Simulation summary

- Cs₂KGdBr₆ in Fm3̄m, No. 225: r2SCAN+rVV10 field gradient Vzz (Cs) 0.00 ×10²¹ V/m², field gradient Vzz (K) 0.00 ×10²¹ V/m², field gradient Vzz (Gd) 0.00 ×10²¹ V/m², field gradient Vzz (Br) 4.66 ×10²¹ V/m², field gradient's asymmetry (Br) 0.00, quadrupole coupling size (Br) 34.8 MHz
- Ba₅InBr₅ in C2/m, No. 12: r2SCAN+rVV10 field gradient Vzz (In) 7.03 ×10²¹ V/m², field gradient's asymmetry (In) 0.56, quadrupole coupling size (In) 131 MHz, highest NQR line (In) 21.3 MHz
- SrRu2Zn2B in P4/mmm: r²SCAN field gradient Vzz (Sr) -8.00 ×10²¹ V/m², field gradient's asymmetry (Sr) 0.00, quadrupole coupling size (Sr) 59.0 MHz, highest NQR line (Sr) 9.84 MHz, field gradient Vzz (Ru) 13.8 ×10²¹ V/m², field gradient's asymmetry (Ru) 0.56
- Y₃PdAu₂In₃ in P6̄2m, No. 189: r²SCAN field gradient Vzz (Y) -2.75 ×10²¹ V/m², field gradient's asymmetry (Y) 0.78, field gradient Vzz (Pd) 6.29 ×10²¹ V/m², field gradient's asymmetry (Pd) 0.00, quadrupole coupling size (Pd) 100 MHz, highest NQR line (Pd) 30.1 MHz